First-principles data

Crystal & System & Theory & Remark & Excess stress per face along the cell's 5.25 Å edge (positive if tensile) [N/m] & Excess stress per face perpendicular to the cell's 5.25 Å edge (positive if tensile) [N/m] & Magnitude of the shear excess stress per face along the cell's 5.25 Å edge [N/m] \\
\hline
isolated slab with 10 metal-atom layers built from bulk ferroelectric Pca21 Hf$_{0.5}$Zr$_{0.5}$O$_{2}$ in the (011) orientation & polar axis c, Hf and Zr in alternate planes, bare & r²SCAN+rVV10 & not checked against measurements; includes the effect of the field from its faces' net charge; it may have no barrier to the lower form; only metastable & -2.24 & 2.79 & 1.71 \\